Calculated properties

ordered GaSb0.2As0.8 in I-4m2, tetragonal / r2SCAN meta-GGA / ρ: 5.348 g/cm^3 / mean nearest-neighbor separation: 2.483 angstrom / cell parameter a: 4.079 angstrom / lattice constant c: 28.74 angstrom / average distance from the Sb site to its 4 nearest neighbors: 2.596 angstrom